DFT results

[ωB97X-D3(BJ)] gaseous VOBr3⁺, doublet, cation of: tribromooxovanadium: largest Br–V–O bond angle = 112 °